- thermal ALD of PtSi on Si-terminated PtSi(011) (axes b < a < c) from Pt(MeCp)(CH3)3, then Si3H8, doses: 10 Pa for 2 s then 100 Pa for 10 s, with 5 s purges: a mean-field microkinetic model on rev-vdW-DF2 (worse than guessing on published processes) (remark: this model missed its lab check; growth from the precursor alone may be false; the model has no sink for the precursor's carbon, so any that stays limits growth; saturation is unsure, as dense layers rebuild the surface; no growth of PtSi, with solid SiC favoured; that may be false, as this functional puts deposition too far uphill) net number of Pt atoms deposited per unit area per cycle at 200 °C 0.00 atoms/nm², net number of Si atoms deposited per unit area per cycle at 200 °C 0.00 atoms/nm²